{"compound": "orthorhombic LaAu5Ge2", "space_group": "Immm, No. 71", "method": "r2SCAN meta-GGA", "density [g/cm³]": 13}
{"compound": "triclinic C4H10N8O6Sr", "space_group": "P-1, No. 2", "method": "r2SCAN+rVV10", "density [g/cm³]": 2.18}
{"compound": "monoclinic ordered Sr2MgW0.4Mo0.6O6", "space_group": "C2/m, No. 12", "method": "r2SCAN meta-GGA", "density [g/cm³]": 5.75}
{"compound": "Sr2PdCu3Sn4", "space_group": "P-4m2", "method": "r2SCAN meta-GGA", "density [g/cm³]": 7.00}
{"compound": "monoclinic Ba3CuSb2O9", "space_group": "C2/m, No. 12", "method": "r2SCAN meta-GGA", "remark": "elastically unstable", "density [g/cm³]": 6.99}
{"compound": "Bi(SO3)F", "space_group": "P21/m", "method": "r2SCAN meta-GGA", "remark": "elastically unstable", "density [g/cm³]": 4.91}
{"compound": "BaPdF5", "space_group": "C2/c", "method": "r2SCAN meta-GGA", "remark": "elastically unstable", "density [g/cm³]": 5.45}
{"compound": "BaCaGeS4", "space_group": "P21/m", "method": "r2SCAN+rVV10", "remark": "elastically unstable", "density [g/cm³]": 3.57}
{"compound": "tetragonal Ba8Bi5F", "space_group": "I-4, No. 82", "method": "r2SCAN+rVV10", "density [g/cm³]": 6.24}
{"compound": "Ag3SbSe4", "space_group": "I-42m", "method": "r2SCAN+rVV10", "density [g/cm³]": 5.82}
{"compound": "YbPd3B", "space_group": "Pm-3m", "method": "r2SCAN meta-GGA", "remark": "elastically unstable", "density [g/cm³]": 10.7}
{"compound": "tetragonal Ba2Au3GaSn4", "space_group": "P-4m2, No. 115", "method": "r2SCAN meta-GGA", "density [g/cm³]": 8.88}
{"compound": "cubic Sr4NiRu3O12", "space_group": "Im-3m, No. 229", "method": "r2SCAN+U", "density [g/cm³]": 6.19}
{"compound": "orthorhombic KNbWO6", "space_group": "Ima2, No. 46", "method": "r2SCAN meta-GGA", "density [g/cm³]": 4.81}
{"compound": "cubic ScHfFe2", "space_group": "Fm-3m, No. 225", "method": "r2SCAN meta-GGA", "density [g/cm³]": 8.72}
{"compound": "YMoN3", "space_group": "P21/m", "method": "r2SCAN meta-GGA", "density [g/cm³]": 4.85}